First-principles data

compound & symmetry & system & theory & energy relative to the unstrained structure [meV per atom] & average of the two in-plane principal stresses (tension taken as positive) [GPa] \\
\hline
Zn$_2$SSe & P3m1, no. 156 & (0001)-plane biaxial strain: -0.8% & SevenNet-0 (machine-learned potential) & 1.056 & -0.974 \\
2H-carborundum & - & +4.5% biaxial strain in (10-10), no Poisson relaxation & Tersoff (force field) & 68.67 & 21.46 \\